Calculated properties

antipolar orthorhombic (Pbca) HfO2 with Al on 6.25% of the cation sites, Ti on 3.12% of the cation sites and compensating vacancies on 1.56% of the O sites, stress-free, one quasi-random Hf29Al2TiO63 cell / PBEsol (remark: not checked against measurements) / shortest lattice parameter of the pseudocubic cell: 4.971 angstrom / pseudocubic lattice parameter b_pc, with a_pc ≤ b_pc ≤ c_pc: 5.015 angstrom / longest edge of the pseudocubic cell: 5.187 angstrom
O-deficient, La-doped monoclinic Hf₀.₇₅Zr₀.₂₅O₂ (P21/c), 6.25% of cation sites holding La and 1.56% of O sites empty for charge neutrality, relaxed lattice parameters and positions (zero stress), one Hf₂₃Zr₇La₂O₆₃ SQS, no configurational averaging / r2SCAN+rVV10 (remark: not checked against measurements) / shortest lattice parameter of the pseudocubic cell: 5.118 angstrom / pseudocubic lattice parameter b_pc, with a_pc ≤ b_pc ≤ c_pc: 5.238 angstrom / longest edge of the pseudocubic cell: 5.274 angstrom
monoclinic (P21/c) ZrO2 with La on 6.25% of the cation sites and Ta on 6.25% of the cation sites, clamped to the polar phase's (001) plane at -2% biaxial strain, in its own lowest orientation, one quasi-random Zr28La2Ta2O64 cell / LDA (remark: not checked against measurements) / shortest lattice parameter of the pseudocubic cell: 4.951 angstrom / pseudocubic lattice parameter b_pc, with a_pc ≤ b_pc ≤ c_pc: 5.125 angstrom / longest edge of the pseudocubic cell: 5.328 angstrom
monoclinic HfO₂ of space group P21/c with a cation-site Zr fraction of 75%, dopants filling adjacent cation planes in sequence normal to the polar phase's b axis, Zr₂₄Hf₈O₆₄ supercell, zero stress / LDA / shortest lattice parameter of the pseudocubic cell: 5.076 angstrom / pseudocubic lattice parameter b_pc, with a_pc ≤ b_pc ≤ c_pc: 5.171 angstrom / longest edge of the pseudocubic cell: 5.233 angstrom
lanthanum- and fluorine-doped tetragonal Hf₀.₅Zr₀.₅O₂ (space group P42/nmc) with La on 12.5% of the cation sites and F on 6.25% of the anion sites, relaxed lattice parameters and positions (zero stress), one Hf₁₄Zr₁₄La₄O₆₀F₄ SQS, no configurational averaging / r2SCAN+rVV10 (remark: not checked against measurements; the tetragonal cell is distorted, and is tetragonal only on average) / shortest lattice parameter of the pseudocubic cell: 5.178 angstrom / pseudocubic lattice parameter b_pc, with a_pc ≤ b_pc ≤ c_pc: 5.186 angstrom / longest edge of the pseudocubic cell: 5.240 angstrom
calcium-doped tetragonal HfO₂ (space group P42/nmc) with Ca on 6.25% of its cation sites and compensating vacancies on 3.12% of its O sites, ε_xx = ε_yy = -2% referred to the polar phase's (111) plane, this phase's own lowest-energy orientation, one SQS realization, Hf₃₀Ca₂O₆₂ / LDA (remark: not checked against measurements; the tetragonal cell is distorted, and is tetragonal only on average) / shortest lattice parameter of the pseudocubic cell: 5.021 angstrom / pseudocubic lattice parameter b_pc, with a_pc ≤ b_pc ≤ c_pc: 5.047 angstrom / longest edge of the pseudocubic cell: 5.070 angstrom
antipolar orthorhombic (Pbca) ZrO2 with Ti on 6.25% of the cation sites, clamped to the polar phase's (111) plane at 0% biaxial strain, in its own lowest orientation, one quasi-random Zr30Ti2O64 cell / r²SCAN (remark: not checked against measurements) / shortest lattice parameter of the pseudocubic cell: 5.033 angstrom / pseudocubic lattice parameter b_pc, with a_pc ≤ b_pc ≤ c_pc: 5.086 angstrom / longest edge of the pseudocubic cell: 5.266 angstrom
strontium-doped tetragonal HfO₂ (space group P42/nmc) with Sr on 6.25% of its cation sites and compensating vacancies on 3.12% of its O sites, ε_xx = ε_yy = 0% referred to the polar phase's (111) plane, this phase's own lowest-energy orientation, one SQS realization, Hf₃₀Sr₂O₆₂ / LDA (remark: not checked against measurements; the tetragonal cell is distorted, and is tetragonal only on average) / shortest lattice parameter of the pseudocubic cell: 5.053 angstrom / pseudocubic lattice parameter b_pc, with a_pc ≤ b_pc ≤ c_pc: 5.075 angstrom / longest edge of the pseudocubic cell: 5.103 angstrom
non-polar Pbcn phase of HfO₂ with 12.5% of the cations replaced by Lu and 12.5% by Ta, relaxed lattice parameters and positions (zero stress), one Hf₂₄Lu₄Ta₄O₆₄ SQS, no configurational averaging / PBEsol (remark: not checked against measurements) / shortest lattice parameter of the pseudocubic cell: 4.909 angstrom / pseudocubic lattice parameter b_pc, with a_pc ≤ b_pc ≤ c_pc: 5.210 angstrom / longest edge of the pseudocubic cell: 5.727 angstrom
Al/Ta co-doped tetragonal HfO₂ (P42/nmc) with 6.25% Al and 6.25% Ta on the cation sites, ε_xx = ε_yy = 0% referred to the polar phase's (001) plane, this phase's own lowest-energy orientation, one SQS realization, Hf₂₈Al₂Ta₂O₆₄ / r²SCAN (remark: not checked against measurements; the tetragonal cell is distorted, and is tetragonal only on average) / shortest lattice parameter of the pseudocubic cell: 4.991 angstrom / pseudocubic lattice parameter b_pc, with a_pc ≤ b_pc ≤ c_pc: 5.097 angstrom / longest edge of the pseudocubic cell: 5.256 angstrom
m-ZrO₂ (space group P21/c) with substitutional La at 6.25% of cation sites and F at 3.12% of anion sites, relaxed lattice parameters and positions (zero stress), one Zr₃₀La₂O₆₂F₂ SQS, no configurational averaging / r²SCAN (remark: not checked against measurements) / shortest lattice parameter of the pseudocubic cell: 5.203 angstrom / pseudocubic lattice parameter b_pc, with a_pc ≤ b_pc ≤ c_pc: 5.261 angstrom / longest edge of the pseudocubic cell: 5.365 angstrom
Y/Ta co-doped tetragonal HfO₂ (P42/nmc) with 6.25% Y and 6.25% Ta on the cation sites, ε_xx = ε_yy = 0% referred to the polar phase's (001) plane, this phase's own lowest-energy orientation, one SQS realization, Hf₂₈Y₂Ta₂O₆₄ / r²SCAN (remark: not checked against measurements; the tetragonal cell is distorted, and is tetragonal only on average) / shortest lattice parameter of the pseudocubic cell: 5.042 angstrom / pseudocubic lattice parameter b_pc, with a_pc ≤ b_pc ≤ c_pc: 5.094 angstrom / longest edge of the pseudocubic cell: 5.255 angstrom